Calculated properties

Q: What does DFT-r2SCAN give for AlTi6O3 (P63/mmc)?
A: The net magnetization is 0.00 μB/atom.

Q: What does r²SCAN, against HSE06's band edges give for Cu-site Ni in CuK3Te2 (R-3c, #167)?
A: The position of the defect's donor level below E_CBM is 2.28 eV, the dopant acceptor ionization energy EA − EV is 2.47 eV and the deepest defect energy level (above the VBM or below the CBM, whichever is closer) is 0.57 eV.

Q: What does DFT-PBEsol give for NiRh3Al5O (P-4m2)?
A: The enthalpy of formation is -1.20 eV per atom.

Q: What does a search for surface states (r²SCAN) give for GeH8O16Si3Sr4 (C2, #5) (remark: may differ on a face or cut of like energy)?
A: The surface band gap (semilocal DFT) is 4.83 eV.

Task: estimate the DFT-r2SCAN result for zinc-blende SrTe.
Answer: enthalpy of formation -1.72 eV per atom

Q: What does DFT-r2SCAN give for a neutral Pt vacancy defect in Al3Pt5 (Cmmm, #65) (at the Pt-rich extreme)?
A: The formation energy is 0.97 eV.

Task: estimate the DFT-r2SCAN result for CrNb4O20SiV2 (P2, #3).
Answer: mass density 4.02 g/cc, decomposition energy ΔEd (compound minus competing phases) 15 meV per atom and cohesive energy Ec 6.20 eV per atom

Q: What does derived from HSE06, and from the study of a defect (r²SCAN, against HSE06's band edges, with one trapped carrier's self-interaction removed) give for Al-site Be in AlNOZn (Pmc21, #26)?
A: The depth of the dopant acceptor level from the nearest band edge is 0.85 eV.

Task: estimate the DFT-r2SCAN result for Tm2Rh3Ge5 (C2/c).
Answer: mass density 9.64 g/cc, decomposition energy ΔEd (compound minus competing phases) 22 meV per atom and electronic DOS g(EF) 0.41 per eV per atom

Q: What does DFT-r2SCAN give for B4Mg3 (P63/mmc, #194)?
A: The calculated band-gap energy is 0.00 eV.

Q: What does r²SCAN+rVV10 give for the (100) facet of B1 AsY?
A: The surface energy per unit area is 0.90 J m⁻².

Q: What does DFT-r2SCAN give for the (07-72) facet of AlOsRu6Zr6 (R-3, #148)?
A: The surface energy per unit area is 2.56 J m⁻².

Q: What does DFT-HSE06 give for BP (P63mc)?
A: The calculated band-gap energy is 2.07 eV.
As measured, BP (zinc blende, F-43m) has a band gap of 2.0 eV.

Q: What does DFT-r2SCAN give for the (101) facet of Hf2N (I41/amd, #141)?
A: The surface energy per unit area is 2.59 J m⁻².

Task: estimate the DFT-HSE06 result for Al4C4Th (I4/m, #87).
Answer: calculated lowest direct bandgap 0.84 eV and calculated fundamental gap including spin–orbit effects 0.35 eV

Task: estimate the HSEsol result for MgAuScO3 (R3m).
Answer: V/N 12.8 Å³/atom